First-principles data

Cd3SSeTe [Cc], Br substituting for Te, 1 in 6 | r2SCAN | lattice constant a: 13.14 Å | lattice constant b: 7.599 Å | lattice constant c: 8.373 Å | mean distance from the doped site to its 4 nearest neighbours: 2.927 Å | change in volume per atom: 0.747 %
chalcopyrite As2SnZn [I-42d, no. 122], substitutional vanadium impurity at the Sn site, 1 in 8 | WC | theoretical gap between filled and empty levels: 0.000 eV
triclinic HgSeTe2Zn2 [P1, no. 1] | r2SCAN | lattice constant a: 4.323 Å | lattice constant b: 7.531 Å | lattice constant c: 11.43 Å
rhombohedral Al4C5Zr2 [R-3m, no. 166] | HSE06 | density of states within about 0.4 eV of the Fermi level: 0.118 states/eV per atom
orthorhombic AuCaSr2 (001) surface [Pnma, no. 62], 10.7 Å film | r2SCAN+D3(BJ) | work function: 2.52 eV
tetragonal As3Ba2La4N2 [I4/mmm, no. 139], Vac_La^0 center, 33-atom cell | r2SCAN+SOC | density of states within about 0.4 eV of the Fermi level: 0.037 states/eV per atom
cubic AuFe4Zr [F-43m, no. 216], Mn_Fe center, 1 in 16 | HSE06 | substitution energy: 0.43 eV
monoclinic AgCNO [P2_1/m, no. 11], As_O center, 1 in 8 | DSH (remark: doubtful) | theoretical widest gap near the Fermi level: 1.484 eV
trigonal ordered Cd0.125Hg0.375Zn0.5S [P3m1, no. 156], Vac_Zn^0 center (site 4 of 4), 48-atom cell | r2SCAN | mean outward shift of the defect site's first shell of neighbours: -0.010 Å | largest shift of a host atom: 0.277 Å
orthorhombic O2SW [Cmmm, no. 65] | vdW-DF2 (remark: doubtful: it includes the strain energy of another functional's geometry) | formation energy: -1.50 eV per atom
orthorhombic PRuSb (010) surface [Pmn2_1, no. 31], 11.1 Å film | PBEsol | mean distance to the nearest neighbour: 2.404 Å | distance between the film's outermost nuclei: 10.17 Å | shortest distance between two atoms: 2.253 Å
rhombohedral NbTa6 [R-3, no. 148] | PBEsol | density of states within about 0.4 eV of the Fermi level: 1.346 states/eV per atom